First-principles data

With PBEsol on HSE06 geometries, we obtain for Bi on the In site (Bi_In) in bixbyite In2O3 (charge +1, spin 1/2, on the In site with 6 O at a mean 2.19 Å, about C2 symmetry) a total spin population on the Bi atoms of 0.16 electrons, a total spin population on the In atoms of 0.04 electrons and a total spin population on the O atoms of 0.80 electrons.